DFT results

Calculations on a 2D sheet of W₃S₄Se₂ (Cm) (thickness 1 layer) with LAK (remark: doubtful) yield an electron affinity (EA) of 3.39 eV.
Calculations on the (100) surface of SrPbZrTiO6 (I-4) (5.7 Å film) with PBE yield an electron affinity (EA) of 1.72 eV.
Measurements on SiO2 (amorphous) find an electron affinity of 0.9 eV (300 K, approximate). Calculations on a (110)-oriented surface of stishovite (SiO₂) (film thickness 9.0 Å) with PBE+D3(BJ) yield an electron affinity (EA) of 4.22 eV.
When CdSe (P63mc) is measured, the electron affinity is 4.95 eV (approximate value). With MS2, we obtain for wurtzite CdSe(10-10) surface (P6₃mc) (film thickness 7.6 Å) an electron affinity (EA) of 4.24 eV.